Computed values

| formula | space group | system | method | remark | result | experimental value |
|---|---|---|---|---|---|---|
| SiH₃N(C(CH₃)(NCH₃))(CH₃)(ads) on Cu(111) | - | - | rev-vdW-DF2 | this method missed its lab check; some starts fell apart, so it may be short-lived | ΔE_ads (negative for stable adsorption) -0.90 eV; formation energy (gas-phase reference states: CH₄, NH₃, SiH₄, H₂) 3.37 eV | - |
| β-Si₃N₄(0001) slab capped with 6.0 NH₂/nm² and 6.0 NH/nm² | - | etch step (*N)SnF3 + HF(g) → *NH + SnF4(g) (HF breaking the last Sn-N back bond; once the site has reacted with 2 HF; Sn in place of the reacting Si atom; the site also has a dative bond to *NH; the site also has a dative bond to *NH2), 1.50 nm² cell | rev-vdW-DF2//r²SCAN+rVV10 | not checked against measurements | energy of adsorption before reaction (negative = favourable) -0.70 eV; overall reaction energy (isolated reactants to isolated products) 1.14 eV; reaction energy from separated reactants to separated products at the most favorable site found 1.01 eV; final-state energy relative to the separated reactants (products still adsorbed) -1.22 eV; desorption energy of the gas-phase product 2.36 eV | - |
| a 4-atom Pt cluster on Ru(0001), with a quarter layer of O in hcp hollows (2×2) | - | lowest form found, unreacted with the surface | PBEsol | the same calculation in r2SCAN+rVV10 missed its lab check; a larger cell may hold a lower, longer shape; rests on an intact structure that is metastable against reacting with the surface | binding energy per atom relative to isolated adatoms (positive = bound) 0.39 eV; ΔE for detaching one adatom to infinite separation on the surface 0.44 eV; formation energy per atom relative to the bulk metal 0.89 eV; E_frag (2 + 2 atoms, fragments adsorbed) 0.82 eV | - |
| pristine AlN(10-10) | - | surface Al atom (bonded to 3 N, and to O of the adsorbate; 0.1 Å below the adsorbate-free surface's top heavy atom) beside intact adsorbed MeOH, coverage 1.08 per nm² | PBEsol ΔSCF on r²SCAN+rVV10 geometries | its lab check passed, but had no case like this; at best metastable, as a reacted form is lower | ΔEB(Al 2p3/2) relative to the substrate line 0.61 eV | - |
| A-La₂O₃ | - | missing La atom, charge 0, spin 1/2, about C1 symmetry, nucleus: La with 7 O at 2.28 to 2.81 Å, 4.03 Å from the atom with the most spin | HSE06 | a lower, rearranged state exists; the state is in doubt; the isotropic part lacks core polarization | ¹³⁹La isotropic hyperfine coupling constant -3.50 MHz; anisotropic ¹³⁹La hyperfine coupling constant b (A∥ = a + 2b) 0.55 MHz | - |
| amorphous Ga-Zn oxide (Ga:Zn = 5:1) | - | Ga atom (bonded to 6 O; to 4 O without the defect; 2.39 Å from the defect) at interstitial H (charge +1; as a hydroxyl; nearest metals Ga at 2.3 Å, Ga at 2.4 Å, Ga at 2.5 Å, Ga at 2.5 Å and Ga at 3.1 Å) | r2SCAN | not checked against measurements; a learned potential made the glass; without the cell's charged background, about 0.2 eV higher per unit of positive charge; with the core hole its sign may differ | ΔEB(Ga 1s, initial state) with respect to the pristine-film Ga average -0.40 eV; initial-state Ga 1s core-level binding energy shift relative to the same atom in the defect-free structure -0.53 eV | - |
| corundum (Al₂O₃) | - | Sn replacing Al, charge 0, spin 1/2, about C3 symmetry | DD-PBE0 on HSE06 geometries | this charge is never the stable one | spin population summed over all Al atoms 0.01 electrons; spin population summed over all O atoms 0.58 electrons; spin population summed over all Sn atoms 0.41 electrons | - |
| Ta₃B₂ | P4/mbm, tetragonal | - | r2SCAN | - | cell parameter a 6.181 Å; c 3.287 Å | a = 6.184 Å (U3Si2 type) |